Simulation summary

hydroxylated monoclinic HfO2(-111), with 2.3 terminal OH and 2.3 bridging OH per nm², band of the bend of OH bonded to Hf and Mo (mixed with the Hf-O stretch of OH bonded to Hf and Mo; the lower in wavenumber of 2 such; one mode per cell) at the reacting site after the step O-MoF5* + H2O → O-MoF4(OH)* + HF (earlier: MoF6 binds at O-H and loses F as HF), 1.3 nm² cell by DFT (PBEsol) (remark: not checked against measurements; other bonds also changed, which the equation doesn't show; the product may have lower forms; less sure, as it couples to atoms that were held; rough, from few k-points) -> in-plane infrared intensity I_x + I_y per cell 150 km/mol
α-cristobalite SiO2(101) slab with 4.9 single Si–OH groups per square nanometer of surface, reaction O-GaMe2* + N2O → O-GaMe(OMe)* + N2 (oxidant's insertion; following O-H* + GaMe3 → O-GaMe2* + CH4; the grafted Ga is bonded to one O and one OH of the surface), 1.63 nm² supercell by rev-vdW-DF2//r2SCAN+rVV10 (remark: not checked against measurements) -> initial-state adsorption energy ΔE_ads (negative if energetically favourable) -0.23 eV, energy of the separated products relative to the separated reactants -2.66 eV, pre-desorption reaction energy E_rxn (vs. separated reactants) -2.77 eV, desorption energy of the gaseous byproduct 0.11 eV
Ru(0001), with a quarter layer of O in hcp hollows (2×2), C atom (bonded to H, 2 C and Mo, and to Ru of the surface) of intact adsorbed Mo(C6H6)2, coverage 0.99 per nm² by PBEsol ΔSCF on r2SCAN+rVV10 geometries (remark: not checked against measurements; partly dissociated, with a bond stretched by over 18%; at best metastable, as a reacted form is lower; a bond of the surface opens) -> core-level C 1s binding-energy shift (relative to C bonded to H, 2 C and Mo in gaseous Mo(C6H6)2, after adding the adsorbate-free surface's work function) -0.19 eV
Sc/H co-substituted polar orthorhombic ZrO2, Sc at 6.25% of the cation sublattice and H at 3.12% of the anion sublattice, stress-free, one Zr30Sc2O62H2 SQS, homogeneous ferroelectric reversal along the tetragonal-mediated path by r2SCAN+rVV10 -> average volume per cation in the transition-state structure 33.82 Å3, theoretical band gap (at the transition state) 4.48 eV
InGaZnO4 (space group P2/m), Mg on Zn's site next to Zn on Ga's site, with its cations ordered, net spin 1 μB at charge 0 and 0 μB at charge -1 by HSE06 hybrid DFT (remark: from an extrapolated curve; such values missed their lab check) -> Franck–Condon relaxation energy in charge state 0 after a vertical transition from charge state -1 0.70 eV, HR factor, q = 0, starting at the q = -1 geometry 20
sapphire (Al2O3), native Al interstitial, spin magnetic moments of 0 and 1 μB in charge states +1 and 0, respectively, metastable in charge state +1 by HSE06 hybrid DFT (remark: a lower electronic state was found; such values missed their lab check) -> Franck–Condon relaxation energy in charge state +1 after a vertical transition from charge state 0 2.33 eV, HR factor, q = +1, starting at the q = 0 geometry 41, effective phonon energy ħΩ in charge state +1, along the +1/0 configuration coordinate 52 meV, effective phonon energy ħΩ in charge state 0, along the +1/0 configuration coordinate 54 meV, PL band width W(0 K) for hole capture by the 0 state 0.71 eV
amorphous Ga-Zn-O with Ga:Zn = 1:1, O atom (bonded to 2 Ga and 1 Zn; to 2 Ga and 2 Zn without the defect; 2.38 Å from the defect) at interstitial H (charge +1; as a hydroxyl; nearest metals Zn at 2.3 Å, Ga at 2.3 Å, Zn at 2.4 Å, Ga at 2.6 Å and Ga at 2.6 Å) by r2SCAN meta-GGA (remark: such values missed their lab check; a learned potential made the glass) -> ¹⁷O QCC (C_Q) 3.57 MHz, asymmetry parameter of the nuclear quadrupole interaction 0.78
4H-SiC (space group P63mc), Cl on C's site, 4H polytype, charge +1, Cs symmetry, atom: the defect's Cl, with 4 Si as neighbours by r2SCAN meta-GGA (remark: the ground state's spin is unsure) -> Einstein frequency along the stiffest axis (all other atoms fixed) 297 1/cm, middle principal Einstein frequency of the atom with the rest of the lattice held fixed 292 1/cm, lowest principal Einstein frequency of the atom with the rest of the lattice held fixed 264 1/cm, Einstein frequency along the stiffest axis (all other atoms fixed, 96-site supercell, single k-point) 294 1/cm